r2SCAN run on Mo substituting for Ru at the Σ3 (112)[1-10] symmetric tilt grain boundary in RuAl with the CsCl structure, one solute atom per 0.87 nm² (remark: not checked against measurements; the host has moments that may be an artifact) finished: segregation energy from a substitutional site in bulk RuAl (negative if bound) (most stable site) = -0.69 eV